Simulation summary

Formula  Space group  System  Method  Remark  Result
trigonal LaZrNi2Ge2  P-3m1, No. 164  (11-20) surface plane, t_film = 8.3 Å  HISS  doubtful: it includes the strain energy of another functional's geometry  surface energy σ 1.7 J/m2
tetragonal RhSn4  P4/nbm, No. 125  -  DFT (PBEsol)  -  bulk modulus 75 GPa
cubic Pd3PtCu4  Im-3m, No. 229  -  RPA@r2SCAN  -  ΔE_mix vs. Pm-3m PdCu and Pm-3m PtCu -28.66 meV atom⁻¹
hexagonal MgS  P6_3mc, No. 186  (10-10) surface plane, t_film = 6.9 Å  DFT (PBEsol)  -  conduction band minimum below the vacuum level 3.8 eV